{"formula": "ZrMg3", "sg": "Pm-3m, no. 221", "xc": "LDA", "formation energy from the elements [eV per atom]": 0.05}
{"formula": "InSbSeTe2", "sg": "R3m, no. 160", "xc": "r²SCAN+rVV10", "remark": "doubtful: it includes the strain energy of another functional's geometry", "formation energy from the elements [eV per atom]": -0.32}
{"formula": "Er3Ni13B2", "sg": "P6/mmm, no. 191", "xc": "PBE", "formation energy from the elements [eV per atom]": -0.45}
{"formula": "K3NiF6", "sg": "P-1, no. 2", "xc": "PBE+U", "formation energy from the elements [eV per atom]": -2.66}
{"formula": "SmCr9Ga4C", "sg": "I4/mcm, no. 140", "xc": "PBE", "formation energy from the elements [eV per atom]": -0.02}
{"formula": "Gd3Ag4Si6", "sg": "I4/mmm, no. 139", "xc": "PBE+U", "formation energy from the elements [eV per atom]": -0.29}
{"formula": "Pb3C2Ge", "sg": "P3m1, no. 156", "xc": "PBE", "formation energy from the elements [eV per atom]": 1.13}
{"formula": "TlAlPAs", "sg": "Pmm2, no. 25", "xc": "PBE", "formation energy from the elements [eV per atom]": -0.16}
{"formula": "CdPbAs2", "sg": "P-4m2, no. 115", "xc": "PBE", "formation energy from the elements [eV per atom]": 0.02}
{"formula": "Pt8GeSi3", "sg": "P2/m, no. 10", "xc": "LDA", "remark": "doubtful: it includes the strain energy of another functional's geometry", "formation energy from the elements [eV per atom]": -0.66}
{"formula": "KNaGeAs2", "sg": "Ima2, no. 46", "xc": "PBEsol", "remark": "doubtful: it includes the strain energy of another functional's geometry", "formation energy from the elements [eV per atom]": -0.30}
{"formula": "MnFePtNi", "sg": "Cmmm, no. 65", "xc": "r²SCAN", "remark": "doubtful: it includes the strain energy of another functional's geometry", "formation energy from the elements [eV per atom]": -0.05}